DFT-r2SCAN predicts that the Mn_Zn defect in ZnInGaO4 (indium gallium zinc oxide) [R3m] has a distance from the Mn atom to its nearest neighbour, O (charge +3) of 1.73 Å, a displacement of the Mn atom from the lattice site (charge +3) of 0.12 Å, a distance from the Mn atom to its nearest neighbour, O (charge +2) of 1.83 Å, a displacement of the Mn atom from the lattice site (charge +2) of 0.18 Å, a distance from the Mn atom to its nearest neighbour, O (charge +1) of 1.90 Å and a displacement of the Mn atom from the lattice site (charge +1) of 0.18 Å.

RPBE + a wind-force scattering model predicts that the hop of a single Mg impurity into an adjacent Au vacancy in Au (gold) [Fm-3m] (jump vector (0, 0.5, 0.5) in fractional coordinates, jump length 2.92 Å) (remark: the same calculation in r2SCAN missed its lab check; the calculated sign isn't robust) has an electron-wind coefficient K, the wind's effective charge times the resistivity (negative if pushed along the electron flow) (current along the jump) of -8 μΩ cm.

BEEF-vdW on rescaled rev-vdW-DF2 geometries predicts that substitutional Ti at the Ta site 4.2 Å below the Si-terminated TaSi2(10-12) surface (remark: the same calculation in rev-vdW-DF2 missed its lab check on pure metals) has a substitution energy (Ti taken from solid Ti, Ta returned to solid Ta) of -0.17 eV.

r2SCAN molecular dynamics predicts that one impact of a neutral 25 eV H atom on bare monoclinic HfO2(-111) (incident along the normal, on a line that passes 0.80 Å from O 1.2 Å below the top and 1.59 Å from Hf 1.2 Å below the top, slab at 0 K) (remark: not checked against measurements; the slab is thin for this impact; one trajectory, not a mean) has an exit angle of the transmitted H (from the normal) of 48 degrees and a scattering angle of the transmitted H (from its incident direction) of 48 degrees.

ωB97X-D3(BJ) predicts that gaseous SnEt3Cl (name: chlorotriethyltin) has a Sn-C distance (center to ligand) of 2.129 Å, a Sn-Cl distance of 2.356 Å, a smallest C-Sn-C angle of 114 degrees, a largest C-Sn-C angle of 115 degrees and a C-Sn-Cl angle of 104 degrees.

r2SCAN+rVV10//rev-vdW-DF2 predicts that surface dissociation of adsorbed B2 to 2 adsorbed B atoms on the silicon-terminated (111) facet of CoSi2 (remark: not checked against measurements) has a reaction energy (each species adsorbed separately) of 0.93 eV.

DFT-r2SCAN gives a Ga atom (bonded to 5 O; 3.97 Å from the defect) at interstitial H (charge +1; as a hydroxyl; nearest metals Zn at 2.4 Å, Zn at 2.5 Å, Ga at 2.6 Å, Zn at 2.7 Å and In at 2.7 Å) in a-In–Ga–Zn–O with cation ratio In:Ga:Zn = 1:3:2 (remark: not checked against measurements; a learned potential made the glass; without the cell's charged background, about 0.2 eV higher per unit of positive charge; with the core hole its sign may differ) an initial-state Ga 1s binding-energy shift (relative to its element's mean in the defect-free film) of 0.11 eV and an initial-state Ga 1s binding-energy shift (relative to the same atom without the defect) of 0.01 eV.

DFT-r2SCAN gives Cl substituted for Ni at the Σ3 (111)[1-10] STGB in cubic fluorite-type NiSi2 (substitutional at a Ni site 0.4 Å from the GB plane, one solute per 0.88 nm²) (remark: not checked against measurements; the solute relaxes over 1 Å off that site) a segregation energy from a substitutional site in bulk NiSi2 (negative if bound) of -2.88 eV.

DFT-r2SCAN gives the (10-12)[1-210] symmetric tilt grain boundary in AlB2-type TiB2 a radius of the largest interstitial hole, to the nearest nucleus of 1.84 Å.

HSE06 on r2SCAN geometries predicts that an In atom (neighbours O at 2.15, 2.16, 2.17 and 2.17 Å; nearest metal In at 3.24 Å; 1.95 Å from the defect) with the most spin in its sphere at an O vacancy (charge +1; the missing O was bonded to 3 In; nearest metals In at 2.0 Å, In at 2.2 Å, In at 2.3 Å, In at 3.1 Å and In at 3.6 Å) in a-In–Ga–Zn–O with cation ratio In:Ga:Zn = 10:1:1 (remark: not checked against measurements; a learned potential made the glass; it may ionize in a larger cell; this method's Ga and In couplings were 30 to 70% too small in two measured radicals; the isotropic part lacks core polarization; this form is never the stable one in HSE06) has an isotropic ¹¹⁵In hyperfine coupling of 2657 MHz, a principal ¹¹⁵In hyperfine value (smallest in size) of 2581 MHz, a principal ¹¹⁵In hyperfine value (middle in size) of 2588 MHz and a principal ¹¹⁵In hyperfine value (largest in size) of 2802 MHz.

RPBE predicts that the Σ11 (441)/(-2-25)[1-10] asymmetric tilt grain boundary in rock-salt TiN (remark: not checked against measurements) has a grain boundary energy of 2.152 J/m².

PBEsol on rescaled r2SCAN geometries gives a free-standing (110) slab, 1.09 nm thick, of Ir (iridium) [Fm-3m] (8-atomic-layer slab, ordered O adsorption on the top side at a coverage of 9.5 × 10¹⁴ atoms/cm², conduction along [1-10] at 300 K) (remark: not checked against measurements) a ballistic conductance per width (Fermi level shifted by -0.2 eV) of 16.9 G₀/nm, a ballistic conductance per width (Fermi level shifted by -0.1 eV) of 19.5 G₀/nm, a ballistic conductance per width (Fermi level shifted by +0.1 eV) of 18.4 G₀/nm and a ballistic conductance per width (Fermi level shifted by +0.2 eV) of 18.8 G₀/nm.